DFT results

Formula & Space group & System & Functional & Remark & Result & observed \\
\hline
CoSn & R-3m & - & r2SCAN & - & bulk modulus 51 GPa & - \\
Ga₂IrO₆ (gallium iridium oxide) & C2 & - & r2SCAN & - & magnetic moment 0.00 μB/atom & - \\
ScMoO₂ (scandium molybdenum oxide) & P-1 & - & r2SCAN & - & magnetic moment 0.00 μB/atom & - \\
Ni₂HfO₄ (nickel hafnium oxide) & P1 & - & r2SCAN+U & - & volume 10.8 Å³/atom & - \\
F1 Lu1 O3 Zr1 & Pc & - & r2SCAN & - & shear modulus 72.3 GPa; Young's modulus 189 GPa & - \\
CrSi & I41md & - & r2SCAN & - & formation energy 0.07 eV/atom & CrSi (P213): formation enthalpy -0.313 eV/atom (298 K) \\
intermetallic Mn₄OsIr₂Ga (001) surface & Pmm2 & - & r2SCAN & - & surface energy 2.08 J/m2 & - \\
intermetallic Ca₃Ru & P-3m1 & - & r2SCAN & - & density 2.57 g/cm³; energy above competing phases 36 meV/atom; cohesive energy 3.10 eV/atom; states at Fermi level 0.94 per eV per atom & - \\
MoRe2Os5C2 & P-6m2 & compare: mixture & LDA & - & volume in LDA 12.23 Å³ per atom; formation energy in LDA -0.055 eV per atom & - \\
MgCoS₂ (magnesium cobalt sulfide) & Pmn2₁ & - & r2SCAN+rVV10 & - & formation energy -1.08 eV/atom & - \\
C2 N2 S1 & Pbca & - & HSE06+D3 & - & formation energy 0.70 eV/atom & - \\
F2 O13 Si4 V6 & P-1 & - & r2SCAN+rVV10 & - & largest atomic moment 2.12 μB; magnetisation 0.00 T; lead of parallel spins over the best other order -298 meV per magnetic atom & - \\
Mg3Ni2Fe7O15F & R3m & - & r2SCAN & - & formation energy -1.89 eV/atom & - \\
NaMn₂PtAs (sodium manganese platinum arsenide) & P4/nmm & - & r2SCAN & - & density 7.43 g/cm³; energy above competing phases 79 meV/atom; cohesive energy 3.85 eV/atom; states at Fermi level 0.40 per eV per atom & - \\
CoSnSi2 & P2/c & - & r2SCAN & - & volume 16.7 Å³/atom & - \\
O5 Si1 Sn3 & Pnma & - & r2SCAN+rVV10 & - & magnetic moment 0.00 μB/atom & - \\
GdCu₃O₃ (gadolinium copper oxide) & P2/c & - & PET-OMat, harmonic, on a structure that the potential relaxed and DFT didn't & - & lowest optical phonon at Γ (negative if imaginary) by a learned potential 35 cm⁻¹; highest phonon at Γ without the LO shift by a learned potential 632 cm⁻¹; lowest phonon among the waves that double the cell (negative if imaginary) by a learned potential 19 cm⁻¹; most imaginary phonon (negative, or 0 if there is none) by a learned potential 0 cm⁻¹; top of the phonon spectrum by a learned potential 636 cm⁻¹; mean phonon frequency by a learned potential 262 cm⁻¹ & - \\
Nb₁₅Fe₁₆Sb₁₆ (niobium iron antimonide) & P-42m & - & r2SCAN & - & volume 17.8 Å³/atom & - \\
DyNiPtO₄ (dysprosium nickel platinum oxide) & C2/c & - & r2SCAN+U & 4f moments left out; the magnetic order is undecided & largest atomic moment 1.52 μB; magnetisation 0.00 T; size of the spin polarisation at Fermi level 0.00 %; lead of parallel spins over the best other order -1 meV per magnetic atom & - \\
post-aragonite CaCO3 & Pmmn & - & r2SCAN & - & theoretical band gap 5.01 eV & - \\
Ga₂MoO₆ (gallium molybdenum oxide) & P2/c & - & r2SCAN & - & theoretical least direct gap 2.65 eV & - \\
Sc2WN4 & Pnma & - & r2SCAN & - & density 5.99 g/cm³; cohesive energy 6.48 eV/atom & - \\
intermetallic CrZn & Fd-3m & - & r2SCAN & - & formation energy 0.10 eV/atom & - \\
B1 Li1 O8 Si3 & P-1 & - & G0W0 from r2SCAN & - & theoretical excess of the least direct gap over the band gap by G0W0, before the exciton 0.13 eV & - \\
Lu2FeCoC2 & P42/mcm & - & PBEsol & - & density 9.79 g/cm³; energy above competing phases 16 meV/atom; states at Fermi level 0.55 per eV per atom & - \\
PtSi2O6 & P-3 & - & r2SCAN & - & volume 14.7 Å³/atom & - \\
Si3As2Se3 & Cmc21 & - & r2SCAN+rVV10 & - & formation energy -0.32 eV/atom & - \\
Cr8 Cu2 S16 Ti1 Zn1 & P-4m2 & - & r2SCAN & - & formation energy -1.03 eV/atom & - \\
Cu3 O14 P4 Pd1 & P1 & - & r2SCAN+rVV10 & - & volume 11.3 Å³/atom & - \\
BaGa₂As₂ (barium gallium arsenide) & P2₁/c & - & the learned potential PET-MAD, at its own relaxed structure and not DFT's & - & volume in a learned potential, at its own relaxed structure 26.63 Å³ per atom; formation energy in a learned potential, at its own relaxed structures -0.770 eV per atom; energy above rivals in a learned potential, at its own relaxed structures 38 meV per atom & - \\
SrTa3O4 & Ama2 & - & r2SCAN & - & magnetic moment 0.00 μB/atom & - \\
CaRu₂O₆ (calcium ruthenium oxide) & P-31m & - & UppASD on a fit to orders in HSE06 & near the ordering temperature & frequency of the highest magnons at 300 K 14.1 THz & - \\